DFT results

formula	space group	case	method	remark	result	measured
ZnAgAsO4	Cmcm	-	DFT-PBEsol	-	G_Hill 25.24 GPa; Hill-averaged Young's modulus 70.30 GPa; ν (Hill average) 0.393; vL (polycrystal) 4.808 km/s; transverse elastic wave velocity in the polycrystal 2.022 km/s	-
ordered Rb₀.₂K₀.₈F	C2/m, #12	-	DFT-PBEsol	-	volume per atom 19.4 Å3/atom	-
GaAlNP	R3m	-	DFT-r2SCAN	-	formation energy -0.52 eV per atom	-
TiHf₂C₂	R3̄m, #166	-	DFT (LDA)	-	density of states N(E) averaged over approximately EF ± 0.2 eV 0.390 states/eV per atom	-
ZrSr₆O₈	Fm3̄m, #225	-	CAM-B3LYP	-	calculated energy band gap 8.37 eV	-
Ga₂Ag₂S₃Te	P3m1, #156	under 1 GPa	rVV10	without LO-TO splitting	maximum zone-center phonon frequency (no LO-TO splitting) 238 cm^-1	-
CsEuS2	P63/mmc	-	HISS	-	largest local magnetic moment (spin contribution) 6.035 Bohr magnetons	-
HfV2C2	R-3m	-	r2SCAN-L	-	volume per atom 11.6 Å3/atom	-
VHfGe₄	C2/m, #12	-	DFT-PBEsol	-	density of states N(E) averaged over approximately EF ± 0.2 eV 0.512 states/eV per atom; G_Hill 87.30 GPa; Hill-averaged Young's modulus 213.8 GPa; ν (Hill average) 0.225; vL (polycrystal) 5.221 km/s; transverse elastic wave velocity in the polycrystal 3.112 km/s	-
Cu₃Hf	Pm3̄m, #221	-	rVV10	-	formation energy 0.08 eV per atom	-
SnNbSSe₃	P3m1, #156	-	r2SCAN+D3(BJ)	-	lowest optical phonon frequency at Γ (imaginary shown as negative) -33.71 cm^-1	-
Ga3NAs2	Imm2	-	rSCAN	-	density of states N(E) averaged over approximately EF ± 0.2 eV 0.020 states/eV per atom	-
WIr5	Cmmm	-	DFT-PBEsol	-	Debye temperature ΘD from the average sound velocity 438.9 K	-
CuAg₂AsO₄	P1, #1	-	SevenNet-0 (machine-learned potential)	-	lowest optical phonon frequency at Γ (imaginary shown as negative) 41.83 cm^-1	-
Y₄N₂O₃	C2/m, #12	-	DD-RSH-CAM	-	calculated energy band gap 3.71 eV	-
Pt₅CdSb	P4/mmm, #123	-	DFT-r2SCAN	-	calculated energy band gap 0.00 eV	-
Zr₂N₂Se	P6₃/mmc, #194	+0.5% (0001) biaxial strain	DFT-HSE06	-	ε⊥ (normal to the (0001) plane) -0.354 %	-
Zn₃RhSc₂	R3̄m, #166	-	DFT-HSE06	-	density of states N(E) averaged over approximately EF ± 0.2 eV 0.521 states/eV per atom	-
TlSeS	P2₁/c, #14	-	DFT-PBEsol	-	lowest optical phonon frequency at Γ (imaginary shown as negative) 23.65 cm^-1	-
LuNa₃F₆	R3, #146	-	DFT-r2SCAN	-	effective mass of electrons 0.58 mₑ	-
chalcostibite CuSbS₂	-	(100)-plane biaxial strain: +2.4%, cell clamped out of plane	DFT-PBEsol	-	calculated lowest direct bandgap 0.719 eV	unstrained CuSbS2 (Pnma): smallest direct gap = 1.6 eV (300 K, optical absorption)
wurtzite BeTe	-	-	DFT-r2SCAN	-	volume per atom 22.7 Å3/atom	-
SnCuPdZr	F4̄3m, #216	-	DFT-r2SCAN	-	formation energy -0.50 eV per atom	-
GeSi₅C₅Sn	P3m1, #156	+1.6% (0001) biaxial strain	PBEsol+D3(BJ)	-	density of states N(E) averaged over approximately EF ± 0.4 eV 0.103 states/eV per atom	-